Calculated properties

1. dried amorphous SiO2, with strained, exposed Si and 1.4 free OH per nm², reaction O-H* + AlMe3 → O-AlMe2* + CH4 (first ligand exchange), slab model with a 1.45 nm² lateral cell: transition-state theory on RPBE//r2SCAN+rVV10 (remark: r2SCAN+rVV10 missed its lab check on barriers; one patch of a glass that a learned potential made) log rate (base 10, s⁻¹ per free site) with the gas at 1 Torr as the initial state, at 300 °C -2.3, log rate (base 10, s⁻¹ per free site) with the gas at 1 Torr as the initial state, at 400 °C -1.9